formula, symmetry, system, lab value, method, remark, result
ScIrSi, Pnma, -, -, r2SCAN meta-GGA, -, magnetic moment 0.00 μB per atom
ErNi4P2, P4_2/mnm, -, -, r2SCAN meta-GGA, 4f moments left out, magnetic moment 0.00 μB per atom
Y3Ag, Pnma, -, -, r²SCAN+rVV10, -, bulk modulus 48 GPa
Cs4HfO4, P2_1/c, -, -, G0W0 from r²SCAN, -, "calculated excess of the least direct gap over the band gap by G0W0, before the exciton 0.10 eV"
rock-salt titanium mononitride, -, -, bulk modulus = 277 GPa, r2SCAN meta-GGA, -, bulk modulus 298 GPa
Sc6ReO12, R-3, -, -, r²SCANh, -, formation energy -3.43 eV per atom
SrCu3O4, Pm-3n, -, -, r²SCAN+U, -, magnetic moment 0.00 μB per atom
stannite Cu2CdSiTe4, -, -, -, r²SCAN+rVV10, -, lattice thermal conductivity in its best direction at 300 K by the Boltzmann equation in r2SCAN 5.44 W/(m K)
CaCu2Al3, P6/mmm, (11-21) face, -, r2SCAN meta-GGA, -, surface energy 1.29 J/m²
Sc3CoSi3, C2/m, -, -, r2SCAN meta-GGA, -, mean ε2 of the transitions between bands from 800 to 2500 nm 31.6; mean absorption of a small sphere in water from 700 to 1350 nm 6.8 μm² per μm³; mean absorption of a small sphere in water from 400 to 700 nm 14.3 μm² per μm³
SrNi2Ge2, I4/mmm, no spin, -, r2SCAN meta-GGA, -, shear modulus 39.3 GPa; Young's modulus 99.8 GPa
Ba2TeO5, C2/c, (001) surface, -, r²SCAN+rVV10, -, surface energy 0.88 J/m²